InGa3PSb3 (space group Pmm2) was studied in DFT (PBEsol), where its volume equals 27.7 Å³ per atom.

Within SevenNet-l3i5 (machine-learned potential), V2TaC (space group Cmcm) is found to have a shear modulus (Hill average) of 67.92 GPa, a Young's modulus (Hill average) of 186.1 GPa, a Poisson's ratio (Hill average) of 0.370, a longitudinal speed of sound in a polycrystal of 5.618 km/s, a transverse speed of sound in a polycrystal of 2.554 km/s and an elastic Debye temperature of 377.0 K.

Within SG4, InNiRhSc (space group Imm2) is found to have a density of states within about 0.4 eV of the Fermi level of 0.646 states/eV per atom.

Within DFT (PBEsol), ordered Mg0.5Hg0.5Se (space group P-4m2) ((001) in-plane biaxial strain of +2.4%) is found to have a calculated smallest direct gap of 0.568 eV.

YCo2SiSb (space group I4mm) was studied in DFT (PBEsol), where its density of states within about 0.2 eV of the Fermi level equals 0.713 states/eV per atom, its spin polarisation near the Fermi level equals 34.40 % and its largest spin moment on one atom equals 0.437 μB.

Within DFT-LDA, Sc3As2S (space group Immm) (at 20 GPa) (remark: without LO-TO splitting) is found to have a highest zone-center phonon frequency of 400 cm⁻¹.

Within EAM (force field), TiAgAl6 (space group P4/mmm) is found to have a lowest optical phonon at the zone centre (negative if imaginary) of 88.41 cm⁻¹.

Within MACE-MPA-0 (machine-learned potential), GaZnTi2 (space group I4/mmm) is found to have a shear modulus (Hill average) of 63.18 GPa, a Young's modulus (Hill average) of 161.2 GPa, an elastic constant C11 of 176.7 GPa, an elastic constant C12 of 79.21 GPa, an elastic constant C13 of 99.25 GPa and an elastic constant C33 of 170.1 GPa.

Within DFT (r2SCAN), TiSn3C4 (space group R3m) is found to have a formation energy of 0.46 eV per atom.

Al4Pt2RhAg (space group P4mm) was studied in PET-OMat-S (machine-learned potential), where its bulk modulus equals 146 GPa.

Hg2SiSe3S (space group P1) was studied in DFT (r2SCAN), where its hole mass (harmonic mean over directions) equals 0.694 m_e, its highest zone-centre vibration of the computed cell equals 482.6 cm⁻¹ and its energy of mixing from Hg2SiS4 and Hg2SiSe4 in the I-4 structure equals 1.875 meV/atom.

CuRhZr4 (space group Cmmm) (lattice parameters set to Ti4RhCu values) was studied in OFR2, where its calculated band gap equals 0.00 eV.

Within DFT (r2SCAN), ordered Mg0.375Zn0.625S (space group P3m1) is found to have a formation energy of -1.23 eV per atom.

AlInSe3 (space group Cc) was studied in HSEsol, where its calculated band gap equals 2.09 eV.

Within DFT (PBEsol), Ge2N2O (space group Cmc2_1) is found to have a shear modulus (Hill average) of 60.06 GPa, a Young's modulus (Hill average) of 143.7 GPa, a Poisson's ratio (Hill average) of 0.196, a longitudinal speed of sound in a polycrystal of 5.921 km/s and a transverse speed of sound in a polycrystal of 3.640 km/s.

CsNa2As (space group Fm-3m) was studied in DFT (r2SCAN), where its volume equals 28.5 Å³ per atom.

Within hybrid DFT (HSE06), tetragonal InAgSe2 is found to have a lowest optical phonon at the zone centre (negative if imaginary) of 30.83 cm⁻¹.

Within DFT (r2SCAN), ordered Ga0.4Al0.6N (space group R3m) ((0001) in-plane biaxial strain of -2.4%) is found to have a strain normal to the (0001) plane of 0.929 %.

CrSi2-type TaGe2 (+1.5% [0001]/[1-100] shear strain) was studied in hybrid DFT (HSE06) (remark: without LO-TO splitting), where its highest zone-center phonon frequency equals 256 cm⁻¹.

Within DFT-LDA, Na2SiTeO6 (space group R3) (remark: doubtful) is found to have a hole mass (harmonic mean over directions) of 5.036 m_e.

Within PET-MAD-S 1.6 (machine-learned potential), AlWTiC (space group P-3m1) is found to have a bulk modulus of 156 GPa.

Within DFT (r2SCAN), Cs3LaSc2S6 (space group Cm) is found to have a mean distance from Sc to its 6 nearest neighbours of 2.654 Å and a mean distance from La to its 6 nearest neighbours of 2.884 Å.

Within HSEsol, MnBaSi (space group P4/nmm) is found to have a calculated band gap of 0.00 eV.

Within r²SCAN+rVV10, AlSiTe3 (space group P-31m) is found to have a volume of 29.2 Å³ per atom.

Al2CuMo5 (space group P-4m2) was studied in DFT (PBEsol), where its elastic constant C33 equals 394.1 GPa, its elastic constant C44 equals 53.07 GPa, its Poisson's ratio (Hill average) equals 0.332, its longitudinal speed of sound in a polycrystal equals 6.164 km/s, its transverse speed of sound in a polycrystal equals 3.093 km/s and its elastic Debye temperature equals 421.6 K.

Within DFT-LDA, AlPTeSe3 (space group P1) (remark: doubtful) is found to have a mean electronic relative permittivity of 7.596 and a long-wavelength refractive index (mean over directions) of 2.756.

Within r²SCAN+D3(BJ)-ATM, AuK3S2 (space group R-3c) is found to have a mean electronic relative permittivity of 3.323, a long-wavelength refractive index (mean over directions) of 1.823 and a birefringence (extraordinary less ordinary index) of 0.316.

InAsO4 (space group I-4) was studied in DFT (r2SCAN) (remark: doubtful), where its hole mass (harmonic mean over directions) equals 4.254 m_e.

Within DFT (PBEsol), Al3N2P (space group I-4m2) (on the lattice of Ga3N2P) is found to have a density of states within about 0.2 eV of the Fermi level of 0.053 states/eV per atom.

NaK3S2 (space group P-4m2) was studied in DD-RSH-CAM, where its calculated band gap equals 4.40 eV.

HgCd2ZnS4 (space group P-42m) was studied in PET-OMat-S (machine-learned potential), where its transverse speed of sound in a polycrystal equals 2.004 km/s and its elastic Debye temperature equals 229.8 K.

Within r²SCAN+SOC, Ge3Si11 (space group R3m) (+1.6% uniaxial deformation along [1-100]) is found to have a calculated band gap of 0.60 eV.